First-principles data

Formula, Symmetry, Case, Theory, Remark, Result
C on O's site with added H near the interface of amorphous HfO2 on amorphous In2O3, -, 2.3 Å into the amorphous In2O3 from interface 1, HISS, one site in one model; includes a wider rearrangement of the stack; an unsure charge correction; the passivant doesn't stay bonded at the defect; its depth differs with its charge; not checked against measurements, "binding energy of H relative to a free H atom (positive if bound), Fermi level at the VBM of amorphous In₂O₃ 5.51 eV; binding energy with respect to atomic H (positive = exothermic binding) at E_F = E_V + E_g/2 of amorphous In₂O₃ 4.03 eV; energy gain on capture of a free H atom (positive if bound), Fermi level at the a-In₂O₃ conduction band minimum 2.55 eV"
ordered Hf₀.₅Zr₀.₅O₂, Pc, "vacant hafnium site (Va(Hf)), total spin moment of 0 μB in the -2 charge state and 1 μB in the -3 charge state, with a metastable structure in the -3 charge state", DD-r2SCAN, one charge is never the lowest (negative U), offset ΔQ of the potential energy curve minima for charge states -2 and -3 5.52 amu^½ Å; largest single-atom relaxation between charge states -2 and -3 1.05 angstrom
M-phase (P21/c) ZrO₂ (101) film with 8 layers of metal ions and vacuum on both sides, -, surface loading of 2 H₂O for every 42 Å² of each face, r2SCAN on r2SCAN+rVV10 geometries, the same calculation in r2SCAN+rVV10 missed its lab check, "specific surface energy (mean of both faces, relative to the crystal and free H2O at 0 K) 0.30 J/m2; E_ads per H₂O on the clean slab (negative if exothermic) -1.805 eV"
α-cristobalite SiO₂(101) slab bearing 4.9 single silanols (≡Si-OH) per square nanometer of surface, -, "band of the bend of OH bonded to Hf (one mode per cell) at the reacting site before the step Hf-O-H* + SiMe3(NMe2) → Hf-O-SiMe3* + HNMe2 (earlier: HfCl4 binds at O-H and loses Cl as HCl, then H2O replaces the grafted group's Cl with OH, releasing HCl (three times)), simulation cell of 1.6 nm²", rev-vdW-DF2, "such values missed their lab check in r2SCAN+rVV10; less sure, as it couples to atoms that were held", harmonic vibrational wavenumber ν̃ 737 cm-1
the reaction HI* → H* + I* on Ru(0001) precovered with 1.3 PhEt per nm², -, "1.59 nm² cell, PhEt: ethylbenzene", r2SCAN+rVV10//rev-vdW-DF2, the same calculation in rev-vdW-DF2 missed its lab check on clean surfaces' barriers; any barrier to entering the layer is left out, transition-state energy relative to the gas-phase reactant -0.70 eV
the reaction (CH3)2NNH2* → CH3N(CH2)NH2* + H* on Rh(111) precovered with 2.5 Me-amd per nm², -, "1.57 nm² cell, Me-amd: N,N'-dimethylacetamidinate", harmonic transition-state theory on optB88-vdW//rev-vdW-DF2, "the same calculation in rev-vdW-DF2 missed its lab check on clean surfaces' barriers; any barrier to entering the layer is left out; may be too fast, as any rise to the separated fragments isn't counted", "log10 of the reactive sticking coefficient at 300 °C, neglecting site blocking by the layer -1.4"
wurtzite BeO, -, lead at the beryllium position (Pb(Be)), DFT (r2SCAN), -, number of unpaired electrons per defect of charge +2 0.0; number of unpaired electrons per defect of charge +1 1; number of unpaired electrons per defect of charge 0 0.0; number of unpaired electrons per defect of charge -1 1; number of unpaired electrons per defect of charge -2 0.0; number of unpaired electrons per defect of charge -4 0.0
a-In–Ga–Zn–O with cation ratio In:Ga:Zn = 1:2:1, -, "O atom (neighbours Ga at 1.84 Å (which has 3 O), Zn at 1.88 Å (4 O), In at 2.04 Å (6 O); 3.01 Å from the defect) at an O vacancy holding one H (charge 0; as H on metal; the missing O was bonded to 2 Ga and 1 Zn; nearest metals Zn at 1.7 Å, Ga at 1.9 Å, Ga at 1.9 Å, Ga at 3.1 Å and Zn at 3.3 Å)", LAK on r2SCAN geometries, a learned potential made the glass; it may ionize in a larger cell; this form is never the stable one in HSE06, integrated s spin density within the atom's PAW sphere 0.009 electrons; atomic p spin population (PAW sphere) 0.045 electrons
the gas-phase dissociation MnCp(CO)(N2)⁻ → Mn(CO)(N2)⁻ + Cp, -, -, ωB97M-V//ωB97X-D3(BJ), not checked against measurements; spin-contaminated; a ground state's spin is unsure, ΔE of dissociation at 0 K 3.54 eV
"diamond(111), with one H on each top C atom, after adsorbing 1.1 HF per nm²", -, cell area 0.88 nm², r2SCAN+rVV10, "a rebuilt layer, which a real surface needn't reach; this coverage is unstable against its neighbours, or a lower structure was missed", "mean QTAIM (Bader) atomic charge in the starting surface, surface C subsequently bonded to 1 added F 0.02 e; q_C from Bader analysis, averaged over surface C with 1 bonded added F, after modification 0.43 e; pre-modification average C–C back-bond distance (bonds that remain unbroken) at surface C sites that bind 1 added F 1.532 angstrom; mean C–C back-bond length after modification, intact back bonds of surface C bonded to 1 added F 1.581 angstrom"
4H-SiC, -, "beryllium–chlorine complex (Be(Si)–Cl(C)), on the hexagonal site of C and the quasi-cubic site of Si, magnetic moment 0 μB at charge +1 and 1 μB at charge 0, metastable configuration at charge +1", DFT (r2SCAN), "depends on the cell's size; the carrier changes its orbital on the way; such barriers missed their lab check, and real ones can be far lower", "activation barrier for capture of an electron at charge +1, Marcus model 0.00 eV; classical barrier for hole capture at charge state 0 (configuration-coordinate diagram) 1.00 eV; non-radiative hole-capture barrier by Marcus theory, starting from charge state 0 0.99 eV"
the aqueous cleavage of the Si-O bond of Si(NH2)(OH)2-OSiH3 (a cluster model of silicon oxynitride) by HF with HCl, -, "3 further explicit waters, etchant at 1 mol/L, its parts already together, associative path", LC-ωPBE-D3(BJ)/SMD//B3LYP-D4, this method missed its lab check, ΔG of the product complex vs. separated reactants (25 °C) -34.7 kJ/mol
fluorinated monoclinic HfO₂(1̄11) with a surface F density of 18.3 × 10¹⁴ cm⁻², -, "F atom (bonded to Hf of the surface) of intact adsorbed ClF3, adsorbate coverage of 0.76 per nm²", HSE06 ΔSCF on r2SCAN+rVV10 geometries, "not checked against measurements; the surface is metastable, as it has a lower form; partly dissociated, with a bond stretched by over 18%; a bond of the surface opens", F 1s XPS chemical shift with respect to the F atom of gas-phase ClF₃ that is bound to Cl and lies 1.71 Å from its non-hydrogen neighbour -0.62 eV
wurtzite AlN, P63mc, "Ca on Al's site next to O on N's site, charge 0, atom: Ca with 4 N at 2.18 to 2.92 Å and 1 O at 2.21 Å, part of the defect", HSE06 ΔSCF on r2SCAN geometries, "such values missed their lab check, which had only other elements", Ca 2p core-level binding energy shift relative to substitutional Ca on the Al site in charge state -1 1.12 eV
diamond-cubic Ge, Fd-3m, "Sb on Ge's site next to a vacancy of Ge, at the measured lattice, charge 0, spin 1/2, about Cs symmetry, nucleus: Ge with 4 Ge at 2.45 to 2.49 Å, 5.98 Å from the atom with the most spin, mean of 2 alike", DD-PBE0 on HSE06 geometries, -, spin-up minus spin-down electron count in the atom's Voronoi cell 0.021 electrons
additional Ar atom in a-Ta₄N₅, -, "averaged over structural models, ZPE neglected", PBEsol on rescaled r2SCAN geometries, "not checked against measurements; a cell of the glass isn't fully settled; the settled glass's own saddles weren't calculated, which makes the barrier unsure; a most stable site has a host atom moved to another place, and a lower one may have been missed; leaves out a cell with no converged saddle; for H in metallic glasses such barriers are mostly above the measured ones; a learned potential made the glass", activation energy for diffusion 4.99 eV